Computed values

At the PBE level, Hf4Tl3 (P6/mmm) shows an average DOS within approximately ±0.2 eV of the Fermi level of 0.284 states/eV per atom.

At the LDA level, CuAu-ordered InGaP2 shows a B_0 of 77 GPa.

At the PBE+D3(BJ) level, BiPSeTe2 (R3m) shows a theoretical density of 7.045 g cm⁻³, a mean nearest-neighbour (NN) spacing of 2.864 angstrom, a length of lattice vector a of 4.047 angstrom, a length of lattice vector c of 28.62 angstrom and a P-site bond length averaged over the 6 nearest neighbours of 2.765 angstrom.

At the PBEsol level, Sn8SSe3Te4 (C2/m) shows a theoretical density of 6.355 g cm⁻³, a mean nearest-neighbour (NN) spacing of 2.990 angstrom, a length of lattice vector a of 14.88 angstrom, a cell parameter along the b axis of 8.629 angstrom, a length of lattice vector c of 7.472 angstrom and a cell angle beta (conventional cell) of 109.6 deg.